First-principles data

UCoP2 in P4/nmm, No. 129
functional: r2SCAN
real dielectric function ε1(633 nm): 3.5
ε2 at 633 nm: 20

LaSnSb2 in P4/nmm, No. 129
functional: r²SCAN+rVV10
real dielectric function ε1(633 nm): -4.8
ε2 at 633 nm: 17

BaLaPdS3 in Cmcm, No. 63
functional: r²SCAN+rVV10
real dielectric function ε1(633 nm): 5.7
ε2 at 633 nm: 1.5

Mg2In2Ga15 in R-3m
functional: r2SCAN
real dielectric function ε1(633 nm): -38
ε2 at 633 nm: 32

Zr5CuIn4 in P4/mmm, No. 123
functional: r2SCAN
real dielectric function ε1(633 nm): 2.2
ε2 at 633 nm: 16

Ta3Nb4In in P4/mmm
functional: r2SCAN
real dielectric function ε1(633 nm): -5.0
ε2 at 633 nm: 22

NpIn3 in Pm-3m
functional: r2SCAN
real dielectric function ε1(633 nm): -12
ε2 at 633 nm: 29

Sr2Au7Zn in P-4m2, No. 115
functional: r2SCAN
real dielectric function ε1(633 nm): -9.6
ε2 at 633 nm: 9.3

Ir2ZnB2 in I4/mmm
functional: r2SCAN
real dielectric function ε1(633 nm): 9.7
ε2 at 633 nm: 11

Sr2In4Ga3Al in P-4m2
functional: r2SCAN
real dielectric function ε1(633 nm): 2.4
ε2 at 633 nm: 31

ScNi3Cu2 in P6/mmm, No. 191
functional: r2SCAN
real dielectric function ε1(633 nm): -9.7
ε2 at 633 nm: 17

Y2Sn3 in P4/m, No. 83
functional: r2SCAN
real dielectric function ε1(633 nm): -4.1
ε2 at 633 nm: 24

YFeBN in P4/nmm
functional: r2SCAN
real dielectric function ε1(633 nm): 3.9
ε2 at 633 nm: 11

CoPd2Te6 in C2/m, No. 12
functional: r²SCAN+rVV10
real dielectric function ε1(633 nm): -9.1
ε2 at 633 nm: 24

Sc4MgRhGa2 in R-3m, No. 166
functional: r2SCAN
real dielectric function ε1(633 nm): 0.79
ε2 at 633 nm: 21

Mn2CrAl in P4/mmm, No. 123
functional: r2SCAN
real dielectric function ε1(633 nm): 3.4
ε2 at 633 nm: 16

Sc3Pt2Zn3 in P-62m, No. 189
functional: r2SCAN
real dielectric function ε1(633 nm): -4.0
ε2 at 633 nm: 16

CrFeAs in F-43m, No. 216
functional: r2SCAN
real dielectric function ε1(633 nm): 8.4
ε2 at 633 nm: 19

Y5Ir4Zn in P4/mmm, No. 123
functional: r2SCAN
real dielectric function ε1(633 nm): -8.8
ε2 at 633 nm: 10

Mg2Pt2Al in C2/c, No. 15
functional: r2SCAN
real dielectric function ε1(633 nm): -4.5
ε2 at 633 nm: 15

La3Ni2Ga4 in C2/m, No. 12
functional: r2SCAN
real dielectric function ε1(633 nm): -1.8
ε2 at 633 nm: 19

Au2SbTe in R-3m, No. 166
functional: r2SCAN
real dielectric function ε1(633 nm): -19
ε2 at 633 nm: 16

Sr3Ir4Ga4 in I-43m
functional: r2SCAN
real dielectric function ε1(633 nm): -1.7
ε2 at 633 nm: 10

Zr4PTe5 in C2/m, No. 12
functional: r²SCAN+rVV10
real dielectric function ε1(633 nm): 2.6
ε2 at 633 nm: 18

VNi6Zn5 in Cmmm, No. 65
functional: r2SCAN
real dielectric function ε1(633 nm): -6.3
ε2 at 633 nm: 28

Ba2PdAg3Sn4 in P-4m2, No. 115
functional: r2SCAN
real dielectric function ε1(633 nm): -7.6
ε2 at 633 nm: 8.8

Ta5GaGe2 in I4/mcm, No. 140
functional: r2SCAN
real dielectric function ε1(633 nm): 7.2
ε2 at 633 nm: 23

Ca2Tl2N in P-3m1, No. 164
functional: r2SCAN
real dielectric function ε1(633 nm): 2.2
ε2 at 633 nm: 11

BaCu6Al12 in R-3m, No. 166
functional: r2SCAN
real dielectric function ε1(633 nm): -11
ε2 at 633 nm: 34

Au2BiP2 in Cmcm, No. 63
functional: r2SCAN
real dielectric function ε1(633 nm): -3.3
ε2 at 633 nm: 16

Ta3V3Ir2 in R32
functional: r2SCAN
real dielectric function ε1(633 nm): -3.7
ε2 at 633 nm: 43

ScTaRuRh in F-43m, No. 216
functional: r2SCAN
real dielectric function ε1(633 nm): 1.4
ε2 at 633 nm: 15